Calculated properties

| Compound | Space group | Theory | Size of the largest magnetic moment inside any iridium atomic sphere [μB] |
|---|---|---|---|
| MgIr2O6 | P42/mnm | HSE | 0.74 |